First-principles data

Compound	System	Functional	Remark	Segregation energy from a substitutional site in bulk Cu (negative if bound) (most stable site) [eV]
In-doped Σ9 (221)[1$\bar{1}$0] symmetric tilt grain boundary of fcc Cu	one solute atom per 0.77 nm²	RPBE	the same calculation in r2SCAN missed its lab check	-0.27